* polar orthorhombic (Pca21) Hf0.75Zr0.25O2 with Ca on 3.12% of the cation sites and compensating vacancies on 1.56% of the O sites, fully relaxed, single Hf23Zr8CaO63 SQS: r2SCAN+rVV10 average Bader charge per Ca atom 1.58 e, average Bader charge per Hf atom 2.73 e, average Bader charge per Zr atom 2.68 e, average Bader charge per O atom -1.36 e